interstitial hydrogen in amorphous indium gallium zinc oxide (In:Ga:Zn = 1:1:2), 162-atom cell, configuration 8; r²SCAN + transition-state theory (remark: a learned potential made the glass; the activation energy is too high, to judge by measurements); log D (base 10, D in cm²/s) at 100 °C with E$_{F}$ pinned at the CBM and trapping in the -1 charge state: -15.7; log D (base 10, D in cm²/s) at 200 °C with E$_{F}$ pinned at the CBM and trapping in the -1 charge state: -12.7; log D (base 10, D in cm²/s) at 300 °C with E$_{F}$ pinned at the CBM and trapping in the -1 charge state: -10.8
interstitial hydrogen in amorphous indium gallium zinc oxide (In:Ga:Zn = 5:1:6), 162-atom cell, configuration 7; DD-PBE0 + transition-state theory with r²SCAN prefactors (remark: a learned potential made the glass; the activation energy is too high, to judge by measurements); log D (base 10, D in cm²/s) at 200 °C with E$_{F}$ pinned at the CBM and trapping in the -1 charge state: -13.1